First-principles data

Formula & Symmetry & Theory & ΔEf [eV/atom] \\
\hline
potassium lithium protactinium sulfide KLi3Pa2S6 & C2/m & r2SCAN & -1.68 \\
cesium sodium titanium bromide CsNa2TiBr6 & P1 & r2SCAN+U+rVV10 & -1.66 \\
potassium lithium ruthenium oxide KLiRu2O8 & C2/m & r2SCAN & -1.18 \\
strontium silver iron fluoride SrAg2FeF8 & P2/m & r2SCAN+U & -2.43 \\
Ca-Sc-Au-Zn compound CaSc2Au4Zn & R-3m & r2SCAN & -0.70 \\
cobalt ruthenium oxide CoRuO4 & I41md & r2SCAN+U & -1.15 \\
barium ruthenium rhodium arsenide BaRuRhAs2 & I-4m2 & r2SCAN & -0.91 \\
Au-Ga-Al compound Au6Ga2Al & P-62m & r2SCAN & -0.12 \\
C17H15NO & P-1 & r2SCAN+rVV10 & -0.08 \\
La-Zn-Al compound La2ZnAl & Fm-3m & r2SCAN & -0.35 \\
barium titanium selenide (BaTiSe3) & Cc & r2SCAN+rVV10 & -1.78 \\
CaCu3S3 & R-3 & r2SCAN & -0.86 \\
Y4Au2In5 & P2/m & r2SCAN & -0.70 \\
SiSn4Te6 & Cc & r2SCAN+rVV10 & -0.12 \\
Ni-Au-Sn compound Ni3Au2Sn2 & R-3m & r2SCAN & -0.05 \\
La3ZnIn & Cmcm & r2SCAN & -0.38 \\